Computed values

HSE06-D3(BJ)//r2SCAN+rVV10 run on sixfold-coordinated site on ScF3(100), reaction Sc(HCOO)* + F* + HCOOH(g) → Sc(HCOO)2* + HF(g) at a top Sc atom (originally bonded to 6 F), 1.62 nm² cell (remark: not checked against measurements) finished: reaction energy of ligand uptake = -0.07 eV
r2SCAN+rVV10 run on GaF3(01-12) at its sixfold site, reaction Ga(C2H5)* + F* + Zn(C2H5)2(g) → Ga(C2H5)2* + ZnF(C2H5)(g) at a top Ga atom (originally bonded to 6 F), 2.01 nm² cell (remark: not checked against measurements; a state may be metastable) finished: reaction energy of ligand uptake = 1.49 eV
r2SCAN+rVV10 run on fluorinated bixbyite Y2O3(111) with 3.1 F/nm², reaction Y* + F* + HNMe2(g) → Y(NMe2)* + HF(g) at a top Y atom (originally bonded to 3 O and 3 F), 1.94 nm² cell (remark: not checked against measurements) finished: reaction energy of ligand uptake = 2.02 eV
HSE06-D3(BJ)//r2SCAN+rVV10 run on clean α-Al2O3(0001) surface, reaction AlCl3* + DME(g) → AlCl3(DME)* (DME = 1,2-dimethoxyethane) at a top Al atom (originally bonded to 3 O), 1.37 nm² cell (remark: not checked against measurements; a state may be metastable) finished: reaction energy of ligand uptake = 0.64 eV
r2SCAN+rVV10 run on (0001) surface of GaN with an F : top-Ga ratio of 3 : 4, reaction Ga(NMe2)2* + F* + HNMe2(g) → Ga(NMe2)3* + HF(g) at a top Ga atom (originally bonded to 3 N and 3 F), 1.40 nm² cell (remark: not checked against measurements; a state may be metastable; includes a rearrangement of the surface; the polar slab has an unscreened field) finished: reaction energy of ligand uptake = 1.85 eV
RPBE//r2SCAN+rVV10 run on fluorinated anatase TiO2 (101) slab with 10.3 F atoms per square nanometre, reaction Ti* + F* + HCOOH(g) → Ti(HCOO)* + HF(g) at a top Ti atom (originally bonded to 4 O and 2 F), 1.16 nm² cell (remark: not checked against measurements) finished: reaction energy of ligand uptake = 0.88 eV
rev-vdW-DF2//r2SCAN+rVV10 run on (111) surface of β-PbF2, reaction Pb* + CO(g) → Pb(CO)* at a top Pb atom (originally bonded to 7 F), 1.35 nm² cell (remark: not checked against measurements; a state may be metastable) finished: reaction energy of ligand uptake = 1.60 eV
r2SCAN+rVV10 run on amorphous SiO2 with 1.4 free OH per nm², reaction Si(CH3COO)2* + CH3COOH(g) → Si(CH3COO)3* + H* (on O) at a top Si atom (originally bonded to 4 O), 1.45 nm² cell (remark: not checked against measurements; a state may be metastable; another Si also takes a fifth neighbour, which the equation doesn't show; one patch of a glass that a learned potential made; the site is in a strained three-membered ring; the surface is metastable, as it has a lower form) finished: reaction energy of ligand uptake = -0.90 eV
ωB97M-V//r2SCAN+rVV10 run on (10-10) LaCl3, reaction La(HCOO)* + Cl* + HCOOH(g) → La(HCOO)2* + HCl(g) at a top La atom (originally bonded to 8 Cl), 1.96 nm² cell (remark: not checked against measurements) finished: reaction energy of ligand uptake = -0.11 eV
r2SCAN+rVV10 run on (110) NiF2, reaction Ni(hfac)* + F* + Hhfac(g) → Ni(hfac)2* + HF(g) at a top Ni atom (originally bonded to 5 F), 1.20 nm² cell (remark: not checked against measurements; crowded by its periodic images) finished: reaction energy of ligand uptake = 0.30 eV
RPBE//r2SCAN+rVV10 run on α-AlF3(01-12) with one added AlF3 unit, reaction Al(OH)2* + F* + H2O(g) → Al(OH)3* + HF(g) at the added Al atom (originally bonded to 5 F), 1.92 nm² cell (remark: not checked against measurements; a state is an ion pair, not a neutral adsorbed molecule) finished: reaction energy of ligand uptake = 0.15 eV
rev-vdW-DF2//r2SCAN+rVV10 run on fluorinated monoclinic ZrO2(-111) surface at a F coverage of 18.0 nm⁻², reaction Zr(OCH3)3* + F* + CH3OH(g) → Zr(OCH3)4* + HF(g) at a top Zr atom (originally bonded to 6 F; already out on the surface, 6.4 Å from its lattice site), in a rebuilt form of the surface, 1.33 nm² cell (remark: not checked against measurements; includes a rearrangement of the surface; the surface has many rebuilt forms, and lower ones may exist; the surface is metastable, as it has a lower form) finished: reaction energy of ligand uptake = 0.00 eV
HSE06-D3(BJ)//r2SCAN+rVV10 run on SnO2(110) (rutile, fluorinated, F coverage 9.3 nm⁻²), reaction Sn(NH3)* + NH3(g) → Sn(NH3)2* at a top Sn atom (originally bonded to 5 O and 1 F), 1.29 nm² cell (remark: not checked against measurements; a state may be metastable; sensitive to the slab's thickness) finished: reaction energy of ligand uptake = 0.57 eV
RPBE//r2SCAN+rVV10 run on (110) ZnF2, reaction Zn* + F* + H2O(g) → Zn(OH)* + HF(g) at a top Zn atom (originally bonded to 5 F), 1.65 nm² cell (remark: not checked against measurements) finished: reaction energy of ligand uptake = 0.10 eV
r2SCAN+rVV10 run on Ni(111) (one adatom), reaction Ni(CO)* + CO(g) → Ni(CO)2* at the added Ni atom (originally bonded to 3 Ni), 1.30 nm² cell (remark: not checked against measurements) finished: reaction energy of ligand uptake = -2.25 eV
r2SCAN+rVV10 run on amorphous-phase HfOF2, reaction Hf(C2H5)3* + F* + C2H6(g) → Hf(C2H5)4* + HF(g) at a top Hf atom (originally bonded to 6 F), 1.39 nm² cell (remark: not checked against measurements; one site of one small amorphous model) finished: reaction energy of ligand uptake = 3.06 eV